## melt-quenched amorphous InGaZnO$_4$ (quench rate 3 K/ps), O atom (bonded to 3 In and 1 Ga; 2.75 Å from the defect) at an O vacancy (charge +2; the missing O was bonded to 3 Ga; nearest metals Ga at 1.6 Å, Ga at 2.1 Å, Ga at 2.7 Å, Ga at 2.7 Å and In at 3.2 Å)
LAK on r2SCAN geometries results
remark: such values missed their lab check; a learned potential made the glass; includes a lasting rearrangement of the glass
C_Q (e²qQ/h) of ¹⁷O: 2.77 MHz

## amorphous InGaO_x (In/Ga = 2/1), O atom (bonded to 1 In and 2 Ga; 3.67 Å from the defect) at interstitial H (charge +1; as a hydroxyl; nearest metals In at 2.5 Å, In at 2.6 Å, In at 2.8 Å, Ga at 2.9 Å and In at 3.0 Å)
r2SCAN results
remark: such values missed their lab check; a learned potential made the glass; includes a lasting rearrangement of the glass
C_Q (e²qQ/h) of ¹⁷O: 5.75 MHz
quadrupolar asymmetry: 0.45

## amorphous indium gallium zinc oxide with an atomic ratio of In:Ga:Zn = 2:1:1, O atom (bonded to 2 In and 1 Ga; 3.76 Å from the defect) at interstitial H (charge -1; as H on metal; nearest metals In at 1.8 Å, Ga at 1.9 Å, Ga at 2.7 Å, Ga at 3.2 Å and In at 3.2 Å)
HSE06 on r2SCAN geometries results
remark: such values missed their lab check; a learned potential made the glass; the structure isn't a minimum in HSE06; usually not the lowest form at this charge; includes a lasting rearrangement of the glass
C_Q (e²qQ/h) of ¹⁷O: 4.71 MHz

## amorphous InZnO_x (In/Zn = 1/3), O atom (bonded to 2 In and 2 Zn at 1.89 to 2.19 Å), defect-free, quenched sample 6
r2SCAN with semicore states results
remark: such values missed their lab check; a learned potential made the glass
C_Q (e²qQ/h) of ¹⁷O: 0.64 MHz

## amorphous InGaO_x (In/Ga = 1/5), O atom (bonded to 2 In and 2 Ga at 1.88 to 2.31 Å), defect-free, quenched sample 7
r2SCAN with semicore states results
remark: such values missed their lab check; a learned potential made the glass
C_Q (e²qQ/h) of ¹⁷O: -2.14 MHz

## amorphous GaZnO_x (Ga/Zn = 1/2), O atom (bonded to 1 Ga and 2 Zn; 3.44 Å from the defect) at an O vacancy holding one H (charge -1; as H on metal; the missing O was bonded to 1 Ga and 3 Zn; nearest metals Zn at 1.3 Å, Ga at 1.7 Å, Zn at 2.0 Å, Zn at 2.1 Å and Zn at 3.2 Å)
HSE06 on r2SCAN geometries results
remark: such values missed their lab check; a learned potential made the glass; it may ionize in a larger cell; metals trap two of the electrons, and in HSE06 such forms are almost never as stable as charge +1
C_Q (e²qQ/h) of ¹⁷O: 4.35 MHz

## amorphous In-Ga-Zn oxide (In:Ga:Zn = 3:2:1), O atom (bonded to 1 Ga and 2 Zn; 1.98 Å from the defect) at interstitial H (charge +1; as a hydroxyl; nearest metals In at 2.6 Å, In at 2.7 Å, In at 2.7 Å, Ga at 2.8 Å and In at 3.0 Å)
LAK on r2SCAN geometries results
remark: such values missed their lab check; a learned potential made the glass
C_Q (e²qQ/h) of ¹⁷O: -3.97 MHz

## amorphous InZnO_x (In/Zn = 2/1), O atom (bonded to 2 In and 2 Zn; 3.21 Å from the defect) at interstitial H (charge +1; as a hydroxyl; nearest metals In at 2.6 Å, In at 2.7 Å, In at 2.7 Å, Zn at 2.8 Å and In at 2.9 Å)
r2SCAN results
remark: such values missed their lab check; a learned potential made the glass; includes a lasting rearrangement of the glass
C_Q (e²qQ/h) of ¹⁷O: 4.24 MHz
quadrupolar asymmetry: 0.78

## amorphous InGaO_x (In/Ga = 3/1), O atom (bonded to 4 In; 3.99 Å from the defect) at an O vacancy holding one H (charge +1; as H on metal; the missing O was bonded to 4 In; nearest metals In at 2.2 Å, In at 2.4 Å, In at 2.6 Å, In at 2.7 Å and Ga at 2.9 Å)
HSE06 on r2SCAN geometries results
remark: such values missed their lab check; a learned potential made the glass
C_Q (e²qQ/h) of ¹⁷O: -3.07 MHz

## Ga$_2$O$_3$ with an amorphous structure, O atom (bonded to 3 Ga; 2.68 Å from the defect) at an O vacancy holding two H (charge +2; as one H on metal and a hydroxyl; the missing O was bonded to 3 Ga; nearest metals Ga at 1.8 Å, Ga at 1.9 Å, Ga at 2.3 Å, Ga at 3.0 Å and Ga at 3.7 Å)
HSE06 on r2SCAN geometries results
remark: such values missed their lab check; a learned potential made the glass
C_Q (e²qQ/h) of ¹⁷O: 6.11 MHz

## amorphous InZnO_x (In/Zn = 1/5), O atom (neighbours Zn at 1.94 Å (which has 4 O), Zn at 1.98 Å (4 O), Zn at 2.02 Å (3 O), Zn at 2.07 Å (4 O); 2.95 Å from the defect) at an O vacancy holding one H (charge +1; as H on metal; the missing O was bonded to 1 In and 3 Zn; nearest metals Zn at 2.0 Å, Zn at 2.2 Å, In at 2.6 Å, Zn at 2.7 Å and Zn at 3.2 Å)
LAK on r2SCAN geometries results
remark: such values missed their lab check; a learned potential made the glass
C_Q (e²qQ/h) of ¹⁷O: -1.67 MHz
quadrupolar asymmetry: 0.25

## amorphous InGaO_x (In/Ga = 1/2), O atom (bonded to 1 In and 2 Ga; 3.32 Å from the defect) at an O vacancy (charge +2; the missing O was bonded to 3 Ga; nearest metals Ga at 2.2 Å, Ga at 2.6 Å, Ga at 2.6 Å, Ga at 3.1 Å and Ga at 3.2 Å)
HSE06 on r2SCAN geometries results
remark: such values missed their lab check; a learned potential made the glass; includes a lasting rearrangement of the glass
C_Q (e²qQ/h) of ¹⁷O: 5.44 MHz